crystal, symmetry, system, method, result
(1 0 0) NiPdGe surface, "P4/nmm, no. 129", "terminated by a half-occupied layer of NiPdGe, with NiPdGe beneath", r2SCAN, outward relaxation of surface Ni atoms relative to the slab center -0.17 Å; outward relaxation of surface Pd atoms relative to the slab center -0.43 Å; outward relaxation of surface Ge atoms relative to the slab center -0.05 Å
(1 0 0) RhAsS surface, "Pca21, no. 29", "AsS-terminated, with 2 Rh beneath", r2SCAN, outward relaxation of surface S atoms relative to the slab center -0.05 Å; outward relaxation of surface As atoms relative to the slab center -0.04 Å
Na3AgO2, "Ibam, no. 72", "interstitial H, growth conditions giving the lowest defect formation energy", r2SCAN with HSE06 band edges, E_form at the VBM (q = +1) 0.62 eV; E_form at the VBM (q = 0) 2.06 eV; E_form at the VBM (q = -1) 4.05 eV
Ge, -, "Ag_i diffusion, +1 charge state", r2SCAN, ΔE_m for 3D migration 0.25 eV
NASICON-type BaZr4(PO4)6, -, "O vacancy defect, at (-0.02, 0.18, 0.8), Wyckoff 18f", r2SCAN with HSE06 band edges, unpaired electron count at charge +2 0.00; unpaired electron count at charge 0 0.00; unpaired electron count at charge -1 1
Zr6CN, P-31c, "(10-10) surface, ending in Zr4C over Zr4N2", r2SCAN, outward relaxation of surface C atoms relative to the slab center -0.20 Å
Y2Si2O7, P21/m, interstitial Si, r2SCAN with HSE06 band edges, unpaired electron count at charge -4 0.00
LaBiCu2O2Se2, "P4mm, no. 99", "Bi vacancy defect, growth conditions giving the lowest defect formation energy", r2SCAN with HSE06 band edges, E_form at the VBM (q = 0) 2.66 eV; E_form at the VBM (q = -1) 2.67 eV; E_form at the VBM (q = -2) 2.71 eV; E_form at the VBM (q = -3) 2.80 eV